Calculated properties

The reaction Si-H* + RuCp2 → Si-Ru(C5H5)* + CpH (with further changes of bonds; RuCp2 = bis(cyclopentadienyl)ruthenium) on H-terminated Si₀.₅Ge₀.₅(100)-(2×1) (one H per dimer atom) (1.22 nm² periodic slab model) was studied in r2SCAN+rVV10 (remark: not checked against measurements; one random arrangement of the alloy; the gaseous product is hardly bound there), where its reaction energy to the adsorbed products, relative to the separated reactants equals 1.02 eV.